Crystal	Space group	Case	Functional	Remark	Result	expt.
Na₂MgIn₃Te₆	#166	-	r²SCAN+rVV10	-	bulk modulus K 35 GPa	-
Mg₂CdAs₂	#164	-	r²SCAN+rVV10	-	E_f -0.51 eV atom⁻¹	-
GaAlTeO6	Cmmm	temperature: 300	Boltzmann equation in PET-MAD, on a structure that the potential relaxed and DFT didn't	-	proportion of lattice thermal conductivity due to interband phonon tunnelling at 300 K (Boltzmann transport, machine-learned interatomic potential) 1.70 %; four-phonon scattering rate normalized to the total rate for heat-carrying phonons at 300 K (BTE with MLP force constants) 2.7 %; phonon mean free path at 50% cumulative lattice thermal conductivity at 300 K (BTE, machine-learning potential) 66.2 nm; lattice thermal conductivity along the a axis at 300 K from the Boltzmann transport equation with a machine learning interatomic potential 22.87 W/(m K); κ_L along b at 300 K (BTE, MLIP) 21.24 W/(m K); MLIP-based BTE lattice thermal conductivity along c at 300 K 26.00 W/(m K)	-
ZnSn₂O₃	#36	-	DFT-r2SCAN	-	theoretical Kane parameter E_p for the transition across the lowest direct bandgap 0.00 eV	-
Mn3O5	C2/c	-	r²SCAN+U	the magnetic order is undecided	net spin moment 1.38 Bohr magnetons per atom	-
Li₂Cd₃GeTe₃Se₂S	#8	-	r²SCAN+rVV10	-	theoretical density 4.70 g/cm^3; E_hull (compound itself excluded from the hull) 83 meV atom⁻¹; cohesive energy of the solid 2.93 eV atom⁻¹	-
Bi₂Nb₃Te₅	#217	-	r²SCAN+rVV10	-	theoretical density 8.98 g/cm^3; E_hull (compound itself excluded from the hull) 23 meV atom⁻¹; cohesive energy of the solid 4.21 eV atom⁻¹	-
Al₄Ge₂SiBS₄	#156	spin-orbit: if heavy	linear response in r²SCAN	-	electron-phonon coupling strength 0.24	-
GaSeCl	#58	-	HSE06+D3	-	theoretical minimum direct band gap 3.76 eV; theoretical density 4.16 g/cm^3; E_hull (compound itself excluded from the hull) -33 meV atom⁻¹	GaSeCl (phase not stated): density 3.54 g/cm³
SrCaMg₄BiSb₃	#156	-	DFT-r2SCAN	-	modulus of elasticity in shear 28 GPa; Young modulus 69 GPa	-
YBeSi₂	#63	-	r²SCAN+rVV10	-	transport spin polarization (negative if minority spins dominate) 0.00 %; Fermi velocity (RMS average) 7.12 10⁵ m/s; smallest unscreened plasma frequency for any polarisation direction 2.84 eV; ρλ 15.1 10⁻¹⁶ Ω m²; ρλ along the best axis 9.7 10⁻¹⁶ Ω m²; highest ρλ among the transport axes 44.0 10⁻¹⁶ Ω m²	-
HgCdAs2P2	P41	temperature: 600, bands: hse06, carriers: electrons, doping: 19	AMSET without the carriers' screening of phonons (r²SCAN's bands fitted to HSE06's, with spin-orbit coupling)	-	AMSET thermopower at n = 10¹⁹ cm⁻³ and T = 600 K -182 μV K⁻¹; AMSET power factor at 600 K and optimal electron doping 10.0 μW/(cm K²); peak n-type thermoelectric power factor S²σ at 600 K along the most favorable axis, from AMSET 13.4 μW/(cm K²); ratio of the maximum n-type power factor along the best axis to the worst-axis power factor at the same carrier concentration (AMSET, 600 K) 2.1; maximum figure of merit zT under electron doping at 600 K using an assumed lattice thermal conductivity 0.35	-